| Crystal | Case | Theory | Remark | Result |
|---|---|---|---|---|
| a-InGaO (In:Ga = 2:1) | O atom (bonded to 2 In and 1 Ga; to 2 In and 2 Ga without the defect; 3.00 Å from the defect) at two interstitial H from a split H2 (charge 0; as one H on metal and a hydroxyl; the metals nearest to either H are In at 1.8 Å, Ga at 2.6 Å, In at 2.7 Å, In at 2.7 Å and In at 2.8 Å) | HSE06 on r2SCAN geometries | such values missed their lab check; a learned potential made the glass; the sign means little, as η is near 1 | ¹⁷O NMR quadrupolar coupling parameter C_Q -4.17 MHz |
| a-InZnO (In:Zn = 1:3) | O atom (bonded to 1 In and 3 Zn; 2.79 Å from the defect) at an O vacancy holding one H (charge -1; as H on metal; the missing O was bonded to 2 In and 1 Zn; nearest metals Zn at 1.9 Å, In at 2.1 Å, In at 2.2 Å, Zn at 2.6 Å and Zn at 2.9 Å) | DFT-r2SCAN | such values missed their lab check; a learned potential made the glass; it may ionize in a larger cell; metals trap two of the electrons, and in HSE06 such forms are almost never as stable as charge +1 | ¹⁷O NMR quadrupolar coupling parameter C_Q 2.97 MHz; η (EFG) 0.55 |
| a-InGaO (In:Ga = 1:2) | O atom (bonded to 3 Ga; 3.36 Å from the defect) at interstitial H (charge -1; as a hydroxyl; nearest metals Ga at 2.4 Å, Ga at 2.5 Å, Ga at 2.7 Å, Ga at 2.8 Å and In at 3.2 Å) | DFT-r2SCAN | such values missed their lab check; a learned potential made the glass; it may ionize in a larger cell; metals trap two of the electrons, and in HSE06 such forms are almost never as stable as charge +1 | ¹⁷O NMR quadrupolar coupling parameter C_Q 4.87 MHz; η (EFG) 0.62 |
| a-InGaO (In:Ga = 1:5) | O atom (bonded to 3 Ga; 2.56 Å from the defect) at interstitial H (charge -1; as H on metal; nearest metals Ga at 1.5 Å, Ga at 3.0 Å, Ga at 3.0 Å, Ga at 3.2 Å and Ga at 3.3 Å) | LAK on r2SCAN geometries | such values missed their lab check; a learned potential made the glass; usually not the lowest form at this charge | ¹⁷O NMR quadrupolar coupling parameter C_Q 5.10 MHz |
| a-InZnO (In:Zn = 1:2) | O atom (bonded to 4 Zn; 3.54 Å from the defect) at an O vacancy (charge +2; the missing O was bonded to 3 Zn; nearest metals Zn at 2.1 Å, Zn at 2.2 Å, Zn at 2.8 Å, Zn at 2.8 Å and Zn at 3.2 Å) | LAK on r2SCAN geometries | such values missed their lab check; a learned potential made the glass | ¹⁷O NMR quadrupolar coupling parameter C_Q 2.14 MHz |
| amorphous mixed oxide of indium, gallium and zinc in the atomic proportions 1:2:1 | O atom (neighbours Ga at 1.80 Å (which has 5 O), In at 2.13 Å (5 O), In at 2.25 Å (4 O); 3.41 Å from the defect) at an O vacancy with one H 3.9 Å away (charge -1; as H on metal; the missing O was bonded to 2 Ga and 1 Zn; the metals nearest to the vacant site are Ga at 1.3 Å, Ga at 2.1 Å, In at 2.1 Å, Ga at 3.3 Å and Ga at 3.4 Å) | LAK on r2SCAN geometries | such values missed their lab check; a learned potential made the glass; metals trap two of the electrons, and in HSE06 such forms are almost never as stable as charge +1 | ¹⁷O NMR quadrupolar coupling parameter C_Q 3.22 MHz; η (EFG) 0.71 |
| amorphous mixed oxide of indium, gallium and zinc in the atomic proportions 3:2:1 | O atom (bonded to 3 In and 1 Ga; 3.08 Å from the defect) at an O vacancy (charge 0; the missing O was bonded to 3 In and 1 Ga; nearest metals Ga at 1.6 Å, In at 2.0 Å, In at 2.6 Å, In at 2.6 Å and In at 3.6 Å) | DFT-r2SCAN | such values missed their lab check; a learned potential made the glass | ¹⁷O NMR quadrupolar coupling parameter C_Q -2.28 MHz; η (EFG) 0.71 |
| amorphous Ga-Zn oxide (Ga:Zn = 2:1) | O atom (bonded to 1 Ga and 2 Zn; 3.73 Å from the defect) at an O vacancy (charge 0; the missing O was bonded to 2 Ga and 1 Zn; nearest metals Ga at 1.6 Å, Zn at 1.8 Å, Ga at 2.3 Å, Ga at 2.5 Å and Zn at 3.4 Å) | HSE06 on r2SCAN geometries | such values missed their lab check; a learned potential made the glass | ¹⁷O NMR quadrupolar coupling parameter C_Q 4.19 MHz |
| amorphous In-Ga-Zn oxide (In:Ga:Zn = 1:3:2) | O atom (bonded to 2 Ga and 2 Zn; 3.51 Å from the defect) at interstitial H (charge -1; as a hydroxyl; nearest metals Ga at 2.4 Å, Zn at 2.5 Å, In at 2.6 Å, Zn at 2.8 Å and Zn at 2.8 Å) | HSE06 on r2SCAN geometries | such values missed their lab check; a learned potential made the glass; metals trap two of the electrons, and in HSE06 such forms are almost never as stable as charge +1 | ¹⁷O NMR quadrupolar coupling parameter C_Q 2.00 MHz |
| amorphous In-Ga-Zn oxide (In:Ga:Zn = 1:1:2) | O atom (bonded to 2 In and 2 Zn; to 2 In and 1 Zn without the defect; 3.17 Å from the defect) at an O vacancy holding one H (charge -1; as H on metal; the missing O was bonded to 1 In, 1 Ga and 2 Zn; nearest metals In at 1.6 Å, Ga at 1.6 Å, Zn at 2.5 Å, Ga at 2.9 Å and Zn at 2.9 Å) | LAK on r2SCAN geometries | such values missed their lab check; a learned potential made the glass; metals trap two of the electrons, and in HSE06 such forms are almost never as stable as charge +1 | ¹⁷O NMR quadrupolar coupling parameter C_Q -2.96 MHz |
| amorphous Ga-Zn oxide (Ga:Zn = 1:1) | O atom (bonded to 1 Ga and 3 Zn; 3.95 Å from the defect) at interstitial H (charge +1; as a hydroxyl; nearest metals Zn at 2.2 Å, Zn at 2.5 Å, Ga at 2.7 Å, Zn at 2.7 Å and Ga at 2.8 Å) | DFT-r2SCAN | such values missed their lab check; a learned potential made the glass; includes a lasting rearrangement of the glass | ¹⁷O NMR quadrupolar coupling parameter C_Q -3.96 MHz; η (EFG) 0.64 |
| amorphous In-Ga-Zn oxide (In:Ga:Zn = 2:3:1) | O atom (bonded to 2 Ga and 1 Zn at 1.85 to 2.01 Å), defect-free, quenched sample 5 | r2SCAN with semicore states | such values missed their lab check; a learned potential made the glass | ¹⁷O NMR quadrupolar coupling parameter C_Q 6.08 MHz |
| a-InGaO (In:Ga = 3:1) | O atom (bonded to 3 In; 2.96 Å from the defect) at an O vacancy with one H 3.6 Å away (charge -1; as H on metal; the missing O was bonded to 3 In and 1 Ga; the metals nearest to the vacant site are Ga at 1.3 Å, In at 1.7 Å, In at 2.6 Å, In at 2.6 Å and In at 3.7 Å) | LAK on r2SCAN geometries | such values missed their lab check; a learned potential made the glass; metals trap two of the electrons, and in HSE06 such forms are almost never as stable as charge +1 | ¹⁷O NMR quadrupolar coupling parameter C_Q 4.40 MHz |
| a-GaZnO (Ga:Zn = 1:5) | O atom (bonded to 2 Ga and 1 Zn; to 1 Ga and 2 Zn without the defect; 3.87 Å from the defect) at interstitial H (charge -1; as a hydroxyl; nearest metals Zn at 2.4 Å, Zn at 2.6 Å, Zn at 2.7 Å, Zn at 2.7 Å and Zn at 2.7 Å) | HSE06 on r2SCAN geometries | such values missed their lab check; a learned potential made the glass; metals trap two of the electrons, and in HSE06 such forms are almost never as stable as charge +1; includes a lasting rearrangement of the glass | ¹⁷O NMR quadrupolar coupling parameter C_Q 5.07 MHz |
| amorphous In-Ga oxide (In:Ga = 1:1) | O atom (bonded to 2 In and 1 Ga; 3.80 Å from the defect) at an O vacancy (charge 0; the missing O was bonded to 2 In and 2 Ga; nearest metals Ga at 1.3 Å, In at 1.9 Å, In at 2.2 Å, Ga at 2.6 Å and Ga at 3.6 Å) | HSE06 on r2SCAN geometries | such values missed their lab check; a learned potential made the glass | ¹⁷O NMR quadrupolar coupling parameter C_Q 3.66 MHz |
| InGaZnO4 in a low-density amorphous state at 5.24 g/cm³ | O atom (bonded to 1 In and 2 Zn; to 1 In, 1 Ga and 2 Zn without the defect; 3.05 Å from the defect) at interstitial H (charge -1; as a hydroxyl; nearest metals Zn at 2.5 Å, Zn at 2.6 Å, In at 2.8 Å, Ga at 2.9 Å and Zn at 3.1 Å) | LAK on r2SCAN geometries | such values missed their lab check; a learned potential made the glass; the structure isn't a minimum in HSE06; metals trap two of the electrons, and in HSE06 such forms are almost never as stable as charge +1 | ¹⁷O NMR quadrupolar coupling parameter C_Q 4.17 MHz |
| a-GaZnO (Ga:Zn = 1:2) | O atom (bonded to 1 Ga and 3 Zn; 2.65 Å from the defect) at an O vacancy holding one H (charge +1; as H on metal; the missing O was bonded to 1 Ga and 3 Zn; nearest metals Ga at 1.9 Å, Zn at 2.0 Å, Zn at 2.5 Å, Zn at 2.6 Å and Zn at 3.5 Å) | HSE06 on r2SCAN geometries | such values missed their lab check; a learned potential made the glass | ¹⁷O NMR quadrupolar coupling parameter C_Q 1.83 MHz |
| amorphous In-Ga-Zn oxide (In:Ga:Zn = 2:1:3) | O atom (bonded to 1 In, 1 Ga and 1 Zn; 3.30 Å from the defect) at an O vacancy (charge +2; the missing O was bonded to 1 Ga and 3 Zn; nearest metals Zn at 2.3 Å, Zn at 2.4 Å, Zn at 2.6 Å, Ga at 3.0 Å and Zn at 3.4 Å) | DFT-r2SCAN | such values missed their lab check; a learned potential made the glass | ¹⁷O NMR quadrupolar coupling parameter C_Q 5.71 MHz; η (EFG) 0.53 |
| amorphous mixed oxide of indium, gallium and zinc in the atomic proportions 1:4:1 | O atom (bonded to 2 Ga; to 3 Ga without the defect; 1.58 Å from the defect) at interstitial H (charge +1; as a hydroxyl; nearest metals Ga at 2.3 Å, Zn at 2.4 Å, Zn at 2.4 Å, Ga at 2.7 Å and Ga at 3.0 Å) | HSE06 on r2SCAN geometries | such values missed their lab check; a learned potential made the glass; the sign means little, as η is near 1 | ¹⁷O NMR quadrupolar coupling parameter C_Q 4.23 MHz |
| a-InZnO (In:Zn = 5:1) | O atom (bonded to 3 In at 2.03 to 2.12 Å), sample 5, generated by quenching, no defect introduced | LAK on r2SCAN geometries | such values missed their lab check; a learned potential made the glass | ¹⁷O NMR quadrupolar coupling parameter C_Q 4.67 MHz |
| glassy Ga2O3 | O atom (bonded to 3 Ga; 2.55 Å from the defect) (the higher in coupling of 2 such) at an O vacancy holding one H (charge +1; as H on metal; the missing O was bonded to 3 Ga; nearest metals Ga at 1.9 Å, Ga at 2.1 Å, Ga at 2.1 Å, Ga at 3.0 Å and Ga at 3.2 Å) | LAK on r2SCAN geometries | such values missed their lab check; a learned potential made the glass; the sign means little, as η is near 1 | ¹⁷O NMR quadrupolar coupling parameter C_Q 4.74 MHz |
| amorphous Ga-Zn oxide (Ga:Zn = 5:1) | O atom (bonded to 2 Ga and 1 Zn; 3.01 Å from the defect) at an O vacancy holding one H (charge +1; as H on metal; the missing O was bonded to 3 Ga; nearest metals Ga at 1.7 Å, Ga at 2.3 Å, Ga at 2.5 Å, Ga at 2.9 Å and Ga at 3.3 Å) | HSE06 on r2SCAN geometries | such values missed their lab check; a learned potential made the glass | ¹⁷O NMR quadrupolar coupling parameter C_Q 5.61 MHz |
| amorphous In-Ga-Zn oxide (In:Ga:Zn = 3:1:1) | O atom (bonded to 4 In; 3.28 Å from the defect) at interstitial H (charge -1; as a hydroxyl; nearest metals Zn at 2.4 Å, Zn at 2.7 Å, In at 2.7 Å, In at 2.9 Å and In at 2.9 Å) | HSE06 on r2SCAN geometries | such values missed their lab check; a learned potential made the glass; metals trap two of the electrons, and in HSE06 such forms are almost never as stable as charge +1; includes a lasting rearrangement of the glass | ¹⁷O NMR quadrupolar coupling parameter C_Q -2.53 MHz |
| a-InZnO (In:Zn = 1:5) | O atom (bonded to 2 In and 2 Zn; 3.28 Å from the defect) at an O vacancy (charge 0; the missing O was bonded to 2 In and 2 Zn; nearest metals Zn at 1.7 Å, In at 1.9 Å, In at 2.3 Å, Zn at 2.3 Å and Zn at 2.9 Å) | HSE06 on r2SCAN geometries | such values missed their lab check; a learned potential made the glass; it may ionize in a larger cell | ¹⁷O NMR quadrupolar coupling parameter C_Q -2.93 MHz |
| amorphous mixed oxide of indium, gallium and zinc in the atomic proportions 5:1:6 | O atom (bonded to 4 In; to 3 In and 1 Zn without the defect; 2.38 Å from the defect) at an O vacancy holding one H (charge -1; as H on metal; the missing O was bonded to 3 In and 1 Zn; nearest metals Zn at 1.7 Å, In at 1.9 Å, In at 2.7 Å, Zn at 3.1 Å and In at 3.2 Å) | DFT-r2SCAN | such values missed their lab check; a learned potential made the glass; metals trap two of the electrons, and in HSE06 such forms are almost never as stable as charge +1 | ¹⁷O NMR quadrupolar coupling parameter C_Q 3.51 MHz; η (EFG) 0.36 |